Computed values

compound & space group & case & functional & remark & result \\
\hline
a-HfO$_{2}$ (6.7 OH/nm²) & - & surface Hf atom (bonded to 7 O, and to F of the adsorbate; 4.4 Å below the adsorbate-free surface's top heavy atom; one of 2 alike) beside reacted XeF2 (split into Xe (with no bond to the surface) and 2 × F (on Hf)), adsorbed at a surface density of 0.84 × 10¹⁴ per cm² & HSE06 ΔSCF on r2SCAN+rVV10 geometries & its lab check passed, but had no case like this; one small patch, and a learned potential made the glass; its calibration, in a metal, may not carry over; other products may be lower; less sure for a transition metal in a compound & BE(Hf 4f7/2) relative to E$_{vac}$ of the surface prior to adsorption (single-line experimental calibration) 20.61 eV \\
reaction cyclo[CH2CH2CHCHCH]* → CpH* + H* on Sc/Si-terminated ScSi(010) (axes c < a < b) & - & - & r2SCAN+rVV10//rev-vdW-DF2 & the same calculation in rev-vdW-DF2 missed its lab check; the barrier may be too low, as DFT didn't follow the whole path & forward barrier E$_{a}$,fwd, referenced to the adsorbed reactant 0.90 eV \\
diamond cubic Si & Fd-3m & interstitial W atom, net magnetization 1 μB (q = +1), 0 μB (q = 0) & HSE06 & such barriers missed their lab check, and real ones can be far lower & Marcus barrier for valence-band hole capture by the 0 charge state 0.21 eV \\
amorphous In-Ga-Zn-O (In:Ga:Zn = 2:1:1) & - & O atom (bonded to 3 In and 1 Zn; 3.28 Å from the defect) at an O vacancy (charge +2; the missing O was bonded to 2 In and 1 Zn; nearest metals In at 2.5 Å, In at 2.5 Å, Zn at 2.6 Å, Ga at 2.7 Å and Ga at 3.4 Å) & r2SCAN & not checked against measurements; a learned potential made the glass; without the cell's charged background, about 0.2 eV higher per unit of positive charge; with the core hole its sign may differ & initial-state ΔBE(O 1s) vs. the O mean in the defect-free film -0.25 eV; change in the atom's initial-state O 1s binding energy on introducing the defect -0.28 eV \\
the gas-phase dissociation InF3(CO)⁺ (rearranged) → InF3 + CO⁺ & - & - & ωB97M-V//ωB97X-D3(BJ) & not checked against measurements & energy of dissociation at 0 K 2.99 eV \\
aqueous C2H4N3⁺ & - & singlet, protonated at ring N ×2; ligand, in any protonation state: 1,2,4-triazole & B3LYP-D4/C-PCM with no outer waters & - & distance from the most positive H to its bonded N atom 1.023 Å; ZPVE 191.7 kJ/mol \\
pseudomorphic Zn on Ir(100) & - & - & rev-vdW-DF2 & the same calculation in r2SCAN+rVV10 missed its lab check on wetting & layer 1 addition energy per atom, relative to the equilibrium bulk metal (negative: wets) -1.08 eV; formation energy per atom of monolayer 2 relative to the unstrained bulk metal 0.01 eV; formation energy per atom of monolayer 3 relative to the unstrained bulk metal 0.02 eV; change in surface free energy from the first ML at 0 K, with the metal chemical potential set to the bulk metal -2.32 J m⁻²; −E$_{ads}$ per atom for the first monolayer, relative to free atoms (positive = bound) 2.18 eV; ΔE$_{bury}$ per atom (first ML beneath one substrate layer) 1.05 eV \\
V_O + 2H near the interface of a-Al$_{2}$O$_{3}$ on bixbyite In$_{2}$O$_{3}$(001) & - & at a depth of 0.0 Å from interface 1 in bixbyite In$_{2}$O$_{3}$ & HSE06 & one site in one model; a metastable level; the passivant doesn't stay bonded at the defect; its depth differs with its charge; this method missed its lab check & ε(+3/+2) − E$_{VBM}$ of bixbyite In$_{2}$O$_{3}$ 0.55 eV \\
an N dangling bond (backed by three Ga) near the interface of Al2O3 on GaN(0001) & - & 1.1 Å into the GaN from interface 2, the N face, (000-1), of GaN against Al2O3, total charge 0, reaction: N• + H2 → N-H + H & r2SCAN & one path at one site in one model; the start was held apart, and is no minimum; the released atom ends up bonded, not free; a doubtful saddle; no saddle lies above both ends; not checked against measurements & ΔE‡ (forward) 0.00 eV \\
a shorted capacitor of tetragonal (P4mm) BaTiO3 (001) between V(001) electrodes & - & 17 cation planes thick, ending in BaO, bcc V strained to fit the film, abrupt single-domain model, polarity named as it started, planes counted from the interface that the polarization points away from & r2SCAN+rVV10 & not checked against measurements; the electrode is strained by up to 5.9%; the film lost most of its polarization as it relaxed & layer-projected DOS at the Fermi energy, cation layer 1 0.033 per eV per cation; layer-projected DOS at the Fermi energy, cation layer 2 0.57 per eV per cation; layer-projected DOS at the Fermi energy, cation layer 3 0.0070 per eV per cation; layer-projected DOS at the Fermi energy, cation layer 4 0.58 per eV per cation; layer-projected DOS at the Fermi energy, cation layer 5 0.0076 per eV per cation; layer-projected DOS at the Fermi energy, cation layer 6 0.63 per eV per cation \\
rock salt-type AlN:Mg,Zr (12.5% Mg, 12.5% Zr, relative to all cations) & - & fully relaxed, single Al$_{36}$Mg$_{6}$Zr$_{6}$N$_{48}$ SQS & r2SCAN+rVV10 & - & ECN of Al 5.8; average bond length of Al 2.049 Å; ECN of Zr 5.9; average bond length of Zr 2.153 Å; ECN of Mg 5.8; average bond length of Mg 2.142 Å \\
isolated system of one neutral aluminum atom and one neutral iridium atom & - & state: lowest found, energy reference: free atoms & scalar-relativistic ωB97M-V & not checked against measurements & interatomic potential energy U(r) at r = 0.25 Å 9389.9 eV; interatomic potential energy U(r) at r = 0.3 Å 5995.0 eV; interatomic potential energy U(r) at r = 0.35 Å 4024.8 eV; interatomic potential energy U(r) at r = 0.4 Å 2806.4 eV; interatomic potential energy U(r) at r = 0.45 Å 1999.2 eV; interatomic potential energy U(r) at r = 0.5 Å 1445.7 eV \\
O at the asymmetric 86° grain boundary (8 -9 1 5)/(4 -3 -1 -15) in hcp Ru & - & lowest arrangement found, 3.86 solute atoms per nm² & RPBE & not checked against measurements; the solute changed the boundary's structure; a lower structure may exist & segregation energy from its most stable site in bulk Ru, mean per solute atom (negative if bound) -2.65 eV \\
gaseous SeOF4⁻ & - & doublet, anion of: tetrafluorooxoselenium & ωB97X-D3(BJ) & - & Se-O internuclear distance 1.587 Å; Se–F distance (center to ligand) 1.840 Å; smallest fluorine–selenium–fluorine angle 88 °; ∠(F–Se–F)_max 159 °; angle subtended at Se by F and O 101 ° \\
Mo(110) surface covered by half a monolayer of oxygen on triply coordinated sites in a (2×1) pattern & - & H2 adsorbed, at a gas pressure of 10 Pa, in a 1.12 nm² simulation cell & transition-state theory on rev-vdW-DF2//r2SCAN+rVV10 & not checked against measurements & common logarithm of the fraction of sites occupied by the intact molecule at equilibrium at 250 °C, disregarding reactions -10.3 \\
AlH3 adsorbed on Al/Ni-terminated NiAl(110) & - & - & rev-vdW-DF2 & - & zero-point energy change on adsorption (ΔZPE) 0.09 eV; adsorbate net charge from Bader charge analysis -0.01 e; adsorption-induced work function change at a coverage of one adsorbate per 0.94 nm² 0.07 eV; highest unscaled harmonic adsorbate frequency ω$_{max}$ 1885 cm-1 \\
NH$_{2}$/NH-terminated a-Si$_{3}$N$_{4}$ (4.3 NH$_{2}$ nm⁻², 4.3 NH nm⁻²) & - & O atom (bonded to N and Si of the surface) of adsorbed atomic O, adsorbed at a surface density of 0.86 × 10¹⁴ per cm² & HSE06 ΔSCF on r2SCAN+rVV10 geometries & not checked against measurements; one small patch, and a learned potential made the glass; the surface is metastable, as it has a lower form; a bond of the surface opens; less sure, as electrons probably drifted into a level that the hole pulls down & O 1s binding energy shift relative to O bonded to 2 H in gas-phase H$_{2}$O -4.01 eV \\
amorphous InGaZnO4 (cooled at 3 K/ps) & - & O atom (of a hydroxyl; neighbours In at 2.19 Å (which has 6 O), In at 2.21 Å (6 O), In at 2.26 Å (6 O); H at 1.021 Å; 1.02 Å from the defect) at interstitial H (charge +1; as a hydroxyl; nearest metals Ga at 2.5 Å, Ga at 2.6 Å, In at 2.6 Å, In at 2.7 Å and In at 2.7 Å), 1 eV broadening, energy scale calibrated to ZnO's measured peak & LAK with a full core hole on r2SCAN geometries & such values missed their lab check; a learned potential made the glass & oxygen K-edge XAS onset (0.25 Mb cross-section threshold) 532.86 eV; O K-edge XAS intensity-weighted average energy (IWAE, 528–548 eV) 539.67 eV; energy of the 1st of 2 peaks in the oxygen K-edge X-ray absorption spectrum 534.6 eV; energy of the 2nd of 2 peaks in the O K-edge XANES 540.0 eV \\
alpha-quartz SiO$_{2}$ & - & substitutional Nb impurity at the Si site, charge -1, spin 1, about C2 symmetry, nucleus: O with 1 Si at 1.58 Å and 1 Nb at 2.02 Å, 2.02 Å from the atom with the most spin, mean of 2 alike & PBEsol on HSE06 geometries & - & ¹⁷O A$_{iso}$ 2.49 MHz; ¹⁷O dipolar hyperfine coupling T (A∥ = a$_{iso}$ + 2T) 3.05 MHz; C$_{Q}$(¹⁷O) -2.72 MHz; net unpaired spin inside the atomic Voronoi polyhedron 0.114 electrons \\
amorphous indium gallium oxide with an atomic In:Ga ratio of 1:2 & - & Ga atom (neighbours O at 1.85, 1.87 and 1.89 Å; nearest metal In at 2.91 Å; 1.8 Å from the defect) with the most spin in its sphere at an O vacancy (charge +1; the missing O was bonded to 1 In and 2 Ga; nearest metals Ga at 1.8 Å, Ga at 2.0 Å, In at 2.3 Å, In at 3.3 Å and Ga at 3.5 Å) & LAK on r2SCAN geometries & not checked against measurements; a learned potential made the glass; it may ionize in a larger cell; the isotropic part lacks core polarization; this form is never the stable one in HSE06 & Ga-69 isotropic HFCC 2603 MHz; ⁶⁹Ga principal HFCC (smallest in magnitude) 2537 MHz; ⁶⁹Ga hyperfine principal value (intermediate in magnitude) 2542 MHz; ⁶⁹Ga hyperfine tensor eigenvalue of greatest magnitude 2729 MHz \\
van der Waals heterostructure of monolayer MoS$_{2}$ on polar monolayer Al$_{2}$Se$_{3}$ (α-In$_{2}$Se$_{3}$ structure) & - & 30°-twisted 2×2-on-√3×√3 heterostructure, misfit strain in the polar layer, its tetrahedral side in contact, its dipole directed toward MoS$_{2}$ & r2SCAN+rVV10 & not checked against measurements & interlayer binding energy per unit area 15.22 meV Å⁻²; vertical distance between the nearest atomic planes of adjacent layers 3.480 Å; ΔV (vacuum above minus vacuum below) 1.887 V; sheet density of electrons donated to MoS$_{2}$ by the polar layer 3.22 ×10¹² cm⁻² \\
amorphous Si2N2O with 1.7 NH2, 3.4 OH and 3.4 NH per nm² & - & reaction MoF6 → MoF5* + F* (opening one of the surface's Si-N bonds), 1.18 nm² cell & rev-vdW-DF2//r2SCAN+rVV10 & r2SCAN+rVV10 missed its lab check on barriers; a higher saddle may lie on the way; includes a surface proton's move; its edge-sharing tetrahedra may be unusually reactive; one patch of a glass that a learned potential made; the slab has a lower form & activation energy from the adsorbed state 1.50 eV \\
aqueous-phase reaction of HF$_{2}$⁻ with GeHF$_{2}$-GeH$_{3}$ (Ge cluster model) that breaks the Ge-Ge bond & - & 3 additional explicit H₂O, etchant at 1 mol L⁻¹, associative reaction path & ωB97M-V/C-PCM//B3LYP-D4 & this method missed its lab check; no saddle was found, so a constrained structure stands in for it & ΔG at 25 °C from the separated reactants to the first transition state (Ge–F bond formation with hydrogen transfer) 33.5 kJ/mol \\
wurtzite AlN with Zn on 4.17% of the cation sites and V on 2.08% of the cation sites & - & stress-free, one quasi-random Al45Zn2VN48 cell & HSE06 & the same calculation in r2SCAN+rVV10 missed its lab check & k_t² 6.6 % \\
5-layer stack of MoS2 in AbA BcB CaC AcA BaB stacking & - & atomic planes listed from the bottom, A/B/C for anions and a/b/c for cations & LDA & not checked against measurements; the LDA lacks long-range dispersion & interlayer adhesion energy per interface 12.67 meV Å⁻² \\
rhombohedral YOF & R-3m & substitutional W impurity at the Y site & DD-RSH-CAM & spin-orbit coupling matters here, and is left out; less sure for a partly filled d or f shell; the host's gap may be too wide & (3+/2+) triple donor level above the valence band 3.84 eV; (3+/2+) triple donor level below the conduction band 4.68 eV; (2+/1+) double donor level above the valence band 4.54 eV; (2+/1+) double donor level below the conduction band 3.98 eV; (1+/1−) transition level above the valence band 6.22 eV; (1+/1−) transition level below the conduction band 2.30 eV \\
Ir(MeCp)(chd) adsorbed on Ir(111) precovered with 3.7 NH per nm² & - & 1.61 nm² cell, chd: 1,3-cyclohexadiene & r2SCAN+rVV10//rev-vdW-DF2 & the same calculation in rev-vdW-DF2 missed its lab check on clean surfaces; the search may have missed a lower arrangement of the layer & binding energy to the surface (negative if bound) -1.18 eV \\
reactant complex of the gas-phase reaction Hf(CH3)2Cp2 + HOSiH2OSiH2OH → Hf(OSiH2OSiH2OH)(CH3)Cp2 + CH4 & - & singlet; path: proton relay through the neighboring OH; second reactant: a molecular model of a pair of neighbouring silanols; surface modeled: silica & ωB97X-D3(BJ) & - & S − S(separated reactants) at 298 K and 1 bar -179.4 J/(mol K); net Hirshfeld charge on the first reactant moiety 0.07 e \\
free sheet of graphene & - & one impact of a neutral 35 eV Ar atom, incident along the normal, aimed at a point 0.1 Å from the middle of the widest gap between the top atoms, on a line that passes 1.32 Å from C at the top and 1.36 Å from C at the top, slab at 0 K, depths below the host's highest atom, negative above it & r2SCAN molecular dynamics & one trajectory, not a mean & rise in potential energy 1 fs into the simulation -0.02 eV; rise in potential energy 6 fs into the simulation 0.45 eV; rise in potential energy 11.1 fs into the simulation 3.73 eV; rise in potential energy 16.8 fs into the simulation 14.38 eV; rise in potential energy 19.7 fs into the simulation 18.95 eV; rise in potential energy 31.8 fs into the simulation 18.10 eV \\
the gas-phase reaction SiBr3N(CH3)2 → SiBr2N(CH3)2 + Br & - & - & r2SCAN+rVV10//PBE0-D3(BJ) & not checked against measurements & 298 K enthalpy of reaction 365.0 kJ/mol \\
α-Al2O3 & R-3c & Mn on Al's site, charge -1, 5 unpaired electrons, no free-carrier scattering, 1e20 defects/cm³ & HSE06 (partly with r2SCAN force constants) + T-matrix and Boltzmann transport & the same calculation in r2SCAN missed its lab check on dopants that give free carriers; leaves out scattering by the defect's spin or reorientation & average defect scattering rate of 2 THz phonons from mass contrast alone 0.087 ns⁻¹; average defect scattering rate of 3 THz phonons from mass contrast alone 0.54 ns⁻¹; average defect scattering rate of 4 THz phonons from mass contrast alone 2.3 ns⁻¹; average defect scattering rate of 6 THz phonons from mass contrast alone 39 ns⁻¹; average defect scattering rate of 8 THz phonons from mass contrast alone 69 ns⁻¹; average defect scattering rate of 12 THz phonons from mass contrast alone 32 ns⁻¹ \\
amorphous Ga-Zn oxide (Ga:Zn = 1:2) & - & O atom (neighbours Ga at 1.87 Å (which has 4 O), Ga at 1.87 Å (4 O), Ga at 1.91 Å (3 O); 3.04 Å from the defect) at an O vacancy holding one H (charge 0; as H on metal; the missing O was bonded to 1 Ga and 3 Zn; nearest metals Ga at 2.0 Å, Zn at 2.0 Å, Zn at 2.3 Å, Zn at 2.6 Å and Ga at 3.5 Å) & LAK on r2SCAN geometries & a learned potential made the glass; this form is never the stable one in HSE06 & s-projected atomic spin population (PAW sphere) 0.009 electrons; atomic p spin population (PAW sphere) 0.047 electrons \\